Task: estimate the DFT-HSE06 result for Ba2CmO4 (Pbam).
Answer: calculated electronic band gap 1.76 eV

Q: What does DFT-HSE06 give for Sn3I4Br2 (P-3m1)?
A: The calculated electronic band gap is 2.26 eV.